Computed values

| Formula | Symmetry | System | Method | Result |
|---|---|---|---|---|
| Y2ZrO3 | I4/mmm, #139 | - | HSE06 | computed band gap E_g 0.00 eV |
| LiCa2AgBr6 | R3, #146 | +3% uniaxial strain parallel to [1-100] | mBEEF | computed smallest direct gap 4.096 eV |
| NaLiMgSe2 | I-4m2, #119 | - | GW (G0W0@HSE06) | computed band gap E_g 3.66 eV |
| LiMn3S4F2 | P-3m1, #164 | -2% uniaxial strain parallel to [11-20] | HSE06 | density of states within about 0.2 eV of the Fermi energy 0.119 states/eV per atom; spin polarization near E_F 100 %; largest single-site spin moment (m_max) 4.265 μ_B |
| GaAl4PN4 | P1 | - | r2SCAN | mean nearest-neighbour (NN) distance of nitrogen for a coordination number of 4 1.936 Å |
| ZnZrIrNi | F-43m | - | SevenNet-l3i5 (machine-learned potential) | formation enthalpy -0.53 eV/atom |
| Ti2AgH2 | I4/mmm, #139 | - | HSE06 | density of states within about 0.2 eV of the Fermi energy 0.411 states/eV per atom |
| delta-Al3Ni2 | P-3m1 | -1% uniaxial strain along [11-20] | r²SCAN+rVV10 | density of states within about 0.2 eV of the Fermi energy 0.237 states/eV per atom |
| In5As4Sb | I-4m2 | - | PBEsol | elastic stiffness c44 32.26 GPa; VRH Poisson's ratio 0.298; Vickers hardness H_V from an empirical formula 3.709 GPa; longitudinal wave velocity of the polycrystalline aggregate 3.900 km s⁻¹; polycrystalline shear wave velocity 2.093 km s⁻¹; Debye temperature from elastic wave velocities 225.2 K |
| NbTiGe | I4/mmm, #139 | lattice parameters set to HfTiGe values | SevenNet-l3i5 (machine-learned potential) | lowest q = 0 optical phonon frequency ν_opt (minus sign if imaginary) 86.41 1/cm |
| Lu5TlWO12 | P1, #1 | - | PET-OMAD-S (machine-learned potential) | volume 13.0 Å^3/atom |
| Sc2GeSe4 | Fd-3m, #227 | - | HSE06 | computed smallest direct gap 1.361 eV |